r2SCAN+rVV10 gives a vacant N site near the interface between a monolayer of MoS₂ and its h-BN overlayer (1.8 Å into the h-BN from interface 1, total charge +2, reaction: H in the N vacancy → the vacancy + H on a nearby anion) (remark: one path at one site in one model; more than one step, with one saddle converged; only H's modes are counted; not checked against measurements) a ZPE(TS) − ZPE(initial state), H isotope of -0.084 eV, a zero-point energy correction to the forward activation energy, with deuterium of -0.060 eV, a zero-point contribution to the barrier of the back reaction with hydrogen of -0.189 eV, a ΔZPE‡_rev (D) of -0.134 eV, a zero-point energy contribution to ΔE of reaction, with hydrogen of 0.105 eV and a ZPE(final state) − ZPE(initial state), D isotope of 0.074 eV.
r²SCAN gives a Si_3≡C• defect near the interface of SiO₂ on the polar faces of 4H-SiC (0.8 Å into the 4H-SiC from interface 2, the C face, (000-1), of 4H-SiC against SiO2, total charge +1, reaction: C-H → bare C + H in a nearby bond) (remark: one path at one site in one model; the bonds that change differ from those named; only H's modes are counted; the same calculation in HSE06 missed its lab check) a ZPE(TS) − ZPE(initial state), H isotope of -0.145 eV, a zero-point energy correction to the forward activation energy, with deuterium of -0.103 eV, a zero-point contribution to the barrier of the back reaction with hydrogen of -0.135 eV, a ΔZPE‡_rev (D) of -0.096 eV, a zero-point energy contribution to ΔE of reaction, with hydrogen of -0.010 eV and a ZPE(final state) − ZPE(initial state), D isotope of -0.007 eV.